{"compound": "Sr2RhTaO6", "space_group": "I4/m", "system": "Rh vacancy", "method": "r²SCAN with HSE06 band edges", "remark": "further charges may be stable", "emission FWHM at room temperature for electron capture in charge state -2 [eV]": 0.47}
{"compound": "InGaS3", "space_group": "Cmc21", "system": "sulfur self-interstitial (S_{i})", "method": "r²SCAN+rVV10 with HSE06 band edges", "emission FWHM at room temperature for electron capture in charge state +1 [eV]": 0.35}
{"compound": "Lu2WO6", "space_group": "P212121", "system": "manganese-for-tungsten substitution (MnW)", "method": "r²SCAN with HSE06 band edges", "emission FWHM at room temperature for electron capture in charge state -1 [eV]": 0.63}
{"compound": "V2Te2O9", "space_group": "P21/c", "system": "Te on V's site, site 4e at -0.0 0.25 0.04", "method": "r²SCAN with HSE06 band edges", "luminescence band width at room temperature for capture of a hole by the defect with charge 0 [eV]": 0.55}
{"compound": "YAG (YAG)", "system": "magnesium-for-yttrium substitution (MgY)", "method": "r²SCAN with HSE06 band edges", "remark": "further charges may be stable", "emission FWHM at room temperature for electron capture in charge state 0 [eV]": 0.76}
{"compound": "SbO(AsO4)", "space_group": "P212121", "system": "arsenic self-interstitial (As_{i})", "method": "r²SCAN with HSE06 band edges", "remark": "further charges may be stable", "emission FWHM at room temperature for electron capture in charge state +2 [eV]": 0.71}
{"compound": "B-tantalum pentoxide", "space_group": "C2/c", "system": "aluminum-for-tantalum substitution (AlTa)", "method": "HSE06 hybrid DFT", "remark": "further charges may be stable", "emission FWHM at room temperature for electron capture in charge state -1 [eV]": 0.82}
{"compound": "Ba2LaTaO6", "space_group": "C2/m", "system": "yttrium-for-barium substitution (YBa)", "method": "r²SCAN with HSE06 band edges", "remark": "further charges may be stable", "luminescence band width at room temperature for capture of a hole by the defect with charge 0 [eV]": 0.65}
{"compound": "Sr3TeS2", "space_group": "Immm", "system": "Sr vacancy, site 4i at 0 0 0.32", "method": "r²SCAN+rVV10 with HSE06 band edges", "remark": "further charges may be stable", "emission FWHM at room temperature for electron capture in charge state -1 [eV]": 0.42}
{"compound": "monoclinic gallium oxide", "system": "nitrogen-for-oxygen substitution (NO), 4i position, fractional coordinates 0.5, 0, 0.76", "method": "r²SCAN with HSE06 band edges", "luminescence band width at room temperature for capture of a hole by the defect with charge -1 [eV]": 0.63}
{"compound": "dicalcium hexaborate", "space_group": "P21/c", "system": "oxygen vacancy (VO), at (0.07, 0.2, 0.15) on a 4e lattice site", "method": "r²SCAN with HSE06 band edges", "remark": "further charges may be stable", "luminescence band width at room temperature for capture of a hole by the defect with charge +1 [eV]": 1.18}
{"compound": "Ba2TiSnO6", "space_group": "Fm-3m", "system": "Ba vacancy", "method": "r²SCAN with HSE06 band edges", "emission FWHM at room temperature for electron capture in charge state -1 [eV]": 0.58}